DFT results

formula & space group & case & observed & theory & remark & formation energy [eV atom⁻¹] \\
\hline
Sn₂Zr₂SSe₇ & #8 & 2D form, 1-layer-thick film & - & DFT-LDA & doubtful: it includes the strain energy of another functional's geometry & -0.78 \\
BiSb5Te5Se & P3m1 & - & - & SevenNet-l3i5 (machine-learned potential) & doubtful: it includes the strain energy of another functional's geometry & -0.13 \\
zinc blende indium(III) antimonide & #216 & - & formation enthalpy = -30.5 kJ/mol (cubic, 298 K) & DFT (PBE) & - & -0.12 \\
NiPtCu₅Fe & #38 & - & - & PET-OMat-S (machine-learned potential) & - & -0.01 \\